Calculated properties

crystal; symmetry; system; theory; remark; result
tetragonal BSb; P4₂/mnm, no. 136; +1.2% [110]/[001] shear strain; PET-OMAD-S (machine-learned potential); -; "E_strain 0.472 meV atom⁻¹; τ 0.673 GPa"
monoclinic Hf₂ZrTiN₄; C2/m, no. 12; (100)-plane biaxial strain: +1.5%; PET-MAD-S 1.6 (machine-learned potential); -; "E_strain 5.689 meV atom⁻¹; average in-plane stress (tensile positive) 5.361 GPa"
NbAs; I41md; +2.25% shear strain between [100] and [001]; HSE03; -; "E_strain 2.189 meV atom⁻¹; τ 1.984 GPa"
hexagonal Co₃N; -; (112̄0)-plane biaxial strain: -0.5%; SevenNet-l3i5 (machine-learned potential); -; "E_strain 0.261 meV atom⁻¹; average in-plane stress (tensile positive) -0.814 GPa"
rhombohedral Pb₃Sn₂SSe₄; R3m, no. 160; (0001)-plane biaxial strain: -4.5%, cell clamped out of plane; MACE-MPA-0 (machine-learned potential); -; "E_strain 39.95 meV atom⁻¹; average in-plane stress (tensile positive) -5.490 GPa"
tetragonal Mn₈Co₁₀NiPd; I4/mmm, no. 139; (001)-plane biaxial strain: -1.2%; PET-OMat-S (machine-learned potential); -; "E_strain 2.447 meV atom⁻¹; average in-plane stress (tensile positive) -2.806 GPa"
tetragonal Zr₂PdCu; P4/mmm, no. 123; +2% strain applied along the [110] axis; EAM (force field); doubtful: it relaxed to a cell whose proportions differ from the given one's by over 8%; "E_strain 1.531 meV atom⁻¹; uniaxial stress (+ tensile, − compressive) 1.384 GPa"
monoclinic Pd₇Al₃; C2/m, no. 12; (010)-plane biaxial strain: -2.4%; MEAM (force field); -; "E_strain 11.23 meV atom⁻¹; average in-plane stress (tensile positive) -5.790 GPa"
α-Ti; P6₃/mmc, no. 194; (112̄0)-plane biaxial strain: -0.5%; GFN1-xTB (tight binding); -; "E_strain 0.121 meV atom⁻¹; average in-plane stress (tensile positive) -1.198 GPa"
trigonal CsCaSbCl₆; P312, no. 149; (0001)-plane biaxial strain: +1%, cell clamped out of plane; optB88-vdW; -; "E_strain 0.915 meV atom⁻¹; average in-plane stress (tensile positive) 0.467 GPa"
α-Ga₄GeO₈; C2/m, no. 12; +3% strain applied along the [010] axis; MACE-MPA-0 (machine-learned potential); -; "E_strain 7.723 meV atom⁻¹; uniaxial stress (+ tensile, − compressive) 7.205 GPa"
YSc4Ir5; P4/mmm; +2.4% biaxial strain in the (001) plane, other dimensions held; PET-OMat-S (machine-learned potential); -; "E_strain 19.74 meV atom⁻¹; average in-plane stress (tensile positive) 7.128 GPa"
monoclinic ordered WGe₀.₅Sn₁.₅; Cm, no. 8; +2.25% [010]/[001] shear strain; PET-MAD-S 1.6 (machine-learned potential); -; "E_strain 4.359 meV atom⁻¹; τ 3.422 GPa"
monoclinic HfZrSi₄C₆; Cm, no. 8; (001)-plane biaxial strain: -1%; SevenNet-l3i5 (machine-learned potential); -; "E_strain 2.607 meV atom⁻¹; average in-plane stress (tensile positive) -3.498 GPa"
tetragonal ordered Hf₀.₅Zr₀.₅O₂; P4̄m2, no. 115; (001)-plane biaxial strain: +2.4%, cell clamped out of plane; rev-vdW-DF2; -; "E_strain 22.73 meV atom⁻¹; average in-plane stress (tensile positive) 12.90 GPa"
rock-salt SnSe; -; (111)-plane biaxial strain: +2.25%; r²SCAN; -; "E_strain 6.051 meV atom⁻¹; average in-plane stress (tensile positive) 1.686 GPa"
trigonal SrGaSiH; P3m1, no. 156; (101̄0)-plane biaxial strain: -1.2%; GGA-PBEsol; -; "E_strain 2.298 meV atom⁻¹; average in-plane stress (tensile positive) -1.442 GPa"
tetragonal ordered Sn₀.₂Si₀.₈; I4̄m2, no. 119; (001)-plane biaxial strain: -2%; PET-MAD-S 1.6 (machine-learned potential); -; "E_strain 7.352 meV atom⁻¹; average in-plane stress (tensile positive) -2.624 GPa"
YAlGeO5; Pbam; +1.5% biaxial strain in the (010) plane; r²SCAN; -; "E_strain 4.937 meV atom⁻¹; average in-plane stress (tensile positive) 5.145 GPa"
BiNiO3; R3c; -1% uniaxial strain along [0001]; GGA-PBEsol; -; "E_strain 0.522 meV atom⁻¹; uniaxial stress (+ tensile, − compressive) -1.041 GPa"
zinc-blende HgSe; -; +4.5% [001]/[110] shear strain; mBEEF; -; "E_strain 4.525 meV atom⁻¹; τ 1.084 GPa"
orthorhombic Ti₂Co₃NiAl₁₀; Amm2, no. 38; -0.8% strain applied along the [010] axis; EAM (force field); doubtful: it relaxed to a cell whose proportions differ from the given one's by over 8%; "E_strain 0.322 meV atom⁻¹; uniaxial stress (+ tensile, − compressive) -0.868 GPa"
hexagonal Ni₇Ge; P6̄m2, no. 187; (0001)-plane biaxial strain: +1.2%; SevenNet-l3i5 (machine-learned potential); -; "E_strain 3.399 meV atom⁻¹; average in-plane stress (tensile positive) 3.990 GPa"
tetragonal CoNi₅; P4/mmm, no. 123; (001)-plane biaxial strain: +1.5%, cell clamped out of plane; MEAM (force field); -; "E_strain 6.274 meV atom⁻¹; average in-plane stress (tensile positive) 5.898 GPa"
cubic Fe₅Al₃; Im3̄m, no. 229; (001)-plane biaxial strain: +2%; GGA-PBEsol; -; "E_strain 8.342 meV atom⁻¹; average in-plane stress (tensile positive) 5.853 GPa"
orthorhombic Ga₂AlAs₃; Cmc2₁, no. 36; -0.5% strain applied along the [100] axis; GGA-PBEsol; -; "E_strain 0.210 meV atom⁻¹; uniaxial stress (+ tensile, − compressive) -0.551 GPa"
high-pressure clinoenstatite (MgSiO₃); -; +1.8% [001]/[010] shear strain; r²SCAN; -; "E_strain 1.037 meV atom⁻¹; τ 1.826 GPa"
LaCuAg3Si2; Amm2; -3% biaxial strain in the (001) plane; r²SCAN; doubtful; E_strain 13.53 meV atom⁻¹
monoclinic C₂H₈FN₄O₄P; Cc, no. 9; -1% strain applied along the [001] axis; rVV10; -; "E_strain 0.050 meV atom⁻¹; uniaxial stress (+ tensile, − compressive) -0.152 GPa"
hexagonal ordered Ba₀.₅Sr₀.₅O; P6̄m2, no. 187; +1% strain applied along the [112̄0] axis; PET-MAD-S 1.6 (machine-learned potential); -; "E_strain 0.453 meV atom⁻¹; uniaxial stress (+ tensile, − compressive) 0.825 GPa"
Cd5Zn2S6Se; R3m; -3% uniaxial strain along [0001], other dimensions held; Stillinger-Weber (force field); -; "E_strain 9.089 meV atom⁻¹; uniaxial stress (+ tensile, − compressive) -4.182 GPa"
monoclinic InGa₃AlSb₅; Cm, no. 8; +3% strain applied along the [11̄00] axis; GGA-PBEsol; -; "E_strain 5.457 meV atom⁻¹; uniaxial stress (+ tensile, − compressive) 1.940 GPa"